Simulation summary

r2SCAN on HSE06 geometries run on wurtzite GaN in P63mc, interstitial Au, charge +2, spin 1/2, about Cs symmetry, nucleus: Au with 2 N at 1.90 to 2.08 Å and 2 Ga at 2.33 to 2.42 Å, part of the defect, 1.9 Å from the atom with the most spin finished: ∫(ρ↑ − ρ↓) dV over the atom's Voronoi cell = 0.107 electrons
r²SCAN run on Ir interstitial in a-Y2O3, charge -1, mean over cells' lowest sites (remark: this method missed its lab check; a learned potential made the glass) finished: nearest-neighbour distance from Ir = 2.04 Å
DD-PBE0 on HSE06 geometries run on α-quartz GeO2, (H_i + H_i) complex, charge +1, spin 1/2, about C1 symmetry, nucleus: O with 2 Ge at 1.75 to 1.79 Å, 1.79 Å from the atom with the most spin (remark: this charge is never the stable one) finished: isotropic part of the ¹⁷O hyperfine tensor = -64.5 MHz, anisotropic ¹⁷O hyperfine coupling constant b (A∥ = a + 2b) = -33.5 MHz, nuclear quadrupole coupling constant of ¹⁷O = 6.40 MHz, ∫(ρ↑ − ρ↓) dV over the atom's Voronoi cell = 0.187 electrons
rev-vdW-DF2 run on CH2OH on CH2CHCH2-precovered Ru(0001) (2.9 CH2CHCH2/nm²), 1.02 nm² cell (remark: this method missed its lab check on clean surfaces) finished: formation energy referenced to gas-phase CH4, H2O and H2 = 0.94 eV, adsorption energy difference from the bare surface (positive if weaker) = 0.16 eV
ωB97M-V/SMD//B3LYP-D4 run on third transition state in the aqueous cleavage of the Si-O bond of SiF-O at a corner of the prism Si6O9, on the edge between its two triangles, whose other corners bear H (a cluster model of SiO2) by H3PO4, 3 further explicit waters, etchant at 1 mol/L, associative path; at this point: H transfer finished: Si-O Wiberg bond order (bond to the leaving group) = 0.42, IAO partial charge of the central Si = 1.86 e, q_IAO(leaving O) = -0.88 e
r2SCAN on r2SCAN+rVV10 geometries run on Ir(111) with a quarter monolayer of O adsorbed at fcc hollows in a (2×2) pattern, Br atom (bonded to 3 Ir of the surface; Br-surface Ir 2.54 to 2.80 Å) of reacted SiBr4 (split into Br2Si (on Ir and O) and 2 × Br (on Ir)), coverage 0.98 per nm² (remark: other products may be lower) finished: ground-state Bader charge of Br = -0.19 e, Q_Bader of Br (final state, incl. core-hole charge) = 0.12 e, gain in QTAIM electron population of the adsorbate due to the core hole (exaggerates the charge transfer) = 0.75
r2SCAN+rVV10 + SOC run on silicon atom replacing selenium in a free-standing 1T-SnSe2 monolayer (remark: the same atoms are lower as another defect; such values missed their lab check) finished: (+2/+1) defect level above the top of the valence band = 0.20 eV, (+2/+1) defect level below the bottom of the conduction band = 0.88 eV, ε(+2/+1) vs. vacuum = -6.09 eV
ωB97M-V/SMD//B3LYP-D4 run on the aqueous cleavage of the Zr-O bond of Zr(OH)3-OZr(OH)3 (a cluster model of ZrO2) by acid hydrolysis with H3O⁺, no further explicit waters, etchant at 1 mol/L, hydrolysis (remark: this method missed its lab check; includes the metal's uptake of water; the metal may hold too few waters; with so few waters the separated reactants lie too high, so the etchant seems too reactive; forms with a further bridge, which can be much lower, were left out) finished: relative Gibbs energy of the pre-reactive complex (25 °C, separated reactants as zero) = -90.1 kJ mol⁻¹, free energy barrier to Zr–O bond breaking measured from the isolated reactants at 25 °C = -29.0 kJ mol⁻¹, Gibbs free energy of the product complex relative to the separated reactants at 25 °C = -30.1 kJ mol⁻¹
ωB97M-V//r2SCAN+rVV10 run on α-cristobalite SiO2(101) with single silanols (one OH per surface Si) at 4.9 per nm², reaction O-Mn(iPr-amd)* + H2O + H2O → O-Mn(OH)* + HiPr-amd + H2O (co-reactant's ligand exchange; following O-H* + Mn(iPr-amd)2 → O-Mn(iPr-amd)* + HiPr-amd; the grafted Mn is bonded to one O and one OH of the surface; iPr-amd = N,N'-diisopropylacetamidinato), 1.63 nm² cell (remark: not checked against measurements) finished: ΔE_coads, both molecules before reaction, negative means bound = -1.38 eV, reaction energy after desorption of the gaseous product, relative to the separated reactants = 0.76 eV, reaction energy from separated reactants to separated products, best site found = 0.55 eV, energy change from separated reactants to products still adsorbed on the surface = -1.40 eV, energy cost of releasing both volatile products from the surface into the gas phase = 2.15 eV
r2SCAN on HSE06 geometries run on monoclinic ZrO2 in P21/c, (Va_O + Ta_Zr) complex, charge 0, spin 1/2, on the O site with 4 Zr at a mean 2.21 Å, about C1 symmetry, nucleus: Zr with 6 O at 2.08 to 2.22 Å, 3.34 Å from the atom with the most spin (remark: hardly checked against measurements for such a metal; the isotropic part lacks core polarization; in a test radical the isotropic part was over 25% off the all-electron value) finished: b(⁹¹Zr) (axial hf coupling, A∥ = a + 2b) = -3.03 MHz
DD-r2SCAN run on ferroelectric orthorhombic HfO2, N_O, on the O site with 4 Hf neighbours at a mean 2.18 Å, net spin 0 μB at charge +5 and 1 μB at charge +4, in a metastable form at charge +5 (remark: it has rearranged away from the named sites; a lower electronic state was found; one charge is never the lowest (negative U); an unsure charge correction; a lower structure may be missing; such values missed their lab check) finished: vertical luminescence energy for conduction-band electron capture, initial defect charge +5 = 4.96 eV, vertical photoionization energy for hole emission from charge state +5 = 1.92 eV
harmonic transition-state theory on rev-vdW-DF2 run on reaction Al(C2H5)3* → Al(C2H5)2* + C2H5* on Al-terminated θ-CuAl2(001) precovered with 1.1 iPr-amd per nm², 1.83 nm² cell, iPr-amd: N,N'-diisopropylacetamidinate (remark: this method missed its lab check on clean surfaces' barriers; the surface itself rearranges; the layer rearranges into a higher form than its reference, and a lower one may exist; no saddle was found on the path; may be too fast, as any rise to the separated fragments isn't counted) finished: log10(k1/s⁻¹), forward step, T = 200 °C = 11.4, log10(k1/s⁻¹), forward step, T = 300 °C = 11.6, log10(k1/s⁻¹), forward step, T = 400 °C = 11.9
PBEsol on rescaled r2SCAN geometries run on W2N in I41/amd, free-standing 0.38 nm thick (101) film, 6 atomic layers, both faces W-terminated and cut 0.94 Å above the next N/W layer, 300 K, current along [010] (remark: not checked against measurements) finished: width-normalised Sharvin conductance GSh/W = 3.55 G₀/nm, ballistic conductance per unit cross-sectional area = 0.733 ×10¹⁵ S/m², ballistic conductance per unit area relative to bulk = 0.799, conductivity normalised by its bulk value at the same constant τ = 0.371
PBEsol + non-self-consistent spin-orbit coupling on rescaled r2SCAN geometries run on Mo3Al in Pm-3n, free-standing 0.61 nm thick (110) film, 7 atomic layers, both faces Mo-terminated and cut 0.87 Å above the next Al layer, 300 K, current along [1-10] (remark: not checked against measurements; functionals differ widely on its moments) finished: ballistic conductance per unit width for a Fermi level shift of -0.2 eV = 3.60 G₀/nm, ballistic conductance per unit width for a Fermi level shift of -0.1 eV = 3.84 G₀/nm, ballistic conductance per unit width for a Fermi level shift of +0.1 eV = 4.06 G₀/nm, ballistic conductance per unit width for a Fermi level shift of +0.2 eV = 3.59 G₀/nm
r²SCAN run on extra Sn atom in amorphous phosphosilicate with eight Si per P, mean over cells' lowest sites (remark: not checked against measurements; the glass is a bond-switching model; charge or spin leaves the guest in some cells; inside a band) finished: (+3/+2) defect level above the top of the valence band = -1.21 eV
r²SCAN run on A-type La2O3, (H_i + Y_La) complex, charge -1, Cs symmetry, local vibrational mode: the 3rd highest of 4 finished: proportion of the vibrational mode's kinetic energy localised on the hydrogen of the defect = 0.82, fraction of the mode's kinetic energy on an O atom 2.56 Å from the defect's H (larger fraction of 2 such atoms) = 0.03, fractional contribution to the mode's kinetic energy from the smaller contributor of 2 oxygen atoms 2.56 Å from the defect's hydrogen = 0.03, mode kinetic energy fraction on O at 2.61 Å from the defect's H = 0.02, mode kinetic energy fraction on O at 2.58 Å from the defect's H = 0.02, angle of the mode eigenvector to the crystallographic c axis at the defect's hydrogen atom = 2 degrees